- Cr3 Mn1 Ru1 V3 (space group Pmmm): hybrid DFT (HSE06) calculated E_gap 0.00 eV
- delafossite LaCuO2, substitutional europium on the lanthanum site (EuLa), substitution level 1/8: DFT-PBEsol a-axis length 3.804 angstrom, c-axis lattice parameter 16.75 angstrom, avg. dopant–NN distance (6 neighbors) 2.376 angstrom, relative variation of the volume per atom -1.053 %
- Cu1 Mg1 Ni1 Sc1 (110) (space group F-43m), thickness t = 8.8 Å: DFT-PBEsol γ_surf 1.35 J/m2
- Al1 C2 Nb4 Zn1 (space group P-6m2), neutral zinc-on-carbon antisite defect (ZnC), simulation box of 32 atoms: DFT-PBEsol average DOS within approximately ±0.4 eV of the Fermi level 0.461 states/eV per atom
- O1 Pr1 Sb1 Zn1 (101) (space group P4/nmm), thickness t = 3.7 Å: hybrid DFT (HSE06) (remark: doubtful) ionization potential 3.38 eV
- Al1 Ca6 Mg5 (space group C2/m), neutral calcium vacancy (VCa) (next to 2 Al, 6 Ca and 6 Mg), pure-element reservoirs, 24-atom supercell: hybrid DFT (HSE06) (remark: doubtful: it includes the strain energy of another functional's geometry) formation energy E_f 1.04 eV
- Mg1 Pt6 Sn1 (space group P4/mmm), neutral platinum vacancy (VPt) (next to 2 Mg, 8 Pt and 2 Sn), pure-element reservoirs, 32-atom supercell: rev-vdW-DF2 (remark: doubtful: it includes the strain energy of another functional's geometry) formation energy E_f 1.34 eV
- L12 FePd3, substitutional tungsten on the iron site (WFe), substitution level 1/8: DFT-PBEsol substitutional energy 0.00 eV
- ordered Si0.5Ge0.5N2 (space group P21/c): optB88-vdW calculated E_gap 3.28 eV
- ordered In0.5Ga0.5S0.5Te0.5, neutral tellurium-on-sulfur antisite defect (TeS) in a sheet, simulation box of 36 atoms: HISS (remark: doubtful) ionization potential 6.64 eV
- In4Se3S, neutral Se vacancy (site 3 of 6) in a sheet, 32-atom cell, from the pure elements: hybrid DFT (HSE06) (remark: doubtful: it includes the strain energy of another functional's geometry) formation energy E_f 2.50 eV
- Au2 Mg1 Sc3 (101) (space group P4/mmm), thickness t = 13.0 Å: r²SCAN+SOC γ_surf 1.39 J/m2
- Hf1 N1 W1 (space group P3m1): MS1 average DOS within approximately ±0.2 eV of the Fermi level 0.298 states/eV per atom, avg. Fermi velocity vF 6.537 10⁵ m/s
- Ni2 Rh1 Te6 (10-10) (space group P-31m), thickness t = 5.8 Å: r²SCAN+rVV10 calculated E_gap 0.00 eV
- Al2Se5 (space group C2/m), sheet, 2 layers: TASK electron affinity 3.46 eV
- Pt4PdZn5 (space group P4/mmm), (110) surface, 4.0 Å film: DFT (r2SCAN) vacuum work function 4.81 eV